Computed values

* S at the Σ11 (113)[1$\bar{1}$0] symmetric tilt grain boundary in bcc Mo, site of lowest segregation energy, one solute atom per 0.99 nm²: r²SCAN r$_{min}$(S–Mo) measured from the solute 2.35 Å, QTAIM charge of the S solute -1.29 e, atomic volume of the S solute (Voronoi) 12.3 Å^3